DFT results

| formula | symmetry | system | theory | E$_{strain}$ [meV atom⁻¹] | avg. in-plane stress (+ = tension) [GPa] |
|---|---|---|---|---|---|
| LiGaSSe | I212121 | -3% biaxial strain in the (010) plane | DFT-r2SCAN | 8.780 | -2.257 |
| La4S2TeSeH4 | C2/m | +0.8% biaxial strain in the (001) plane | DFT-PBEsol | 1.262 | 1.323 |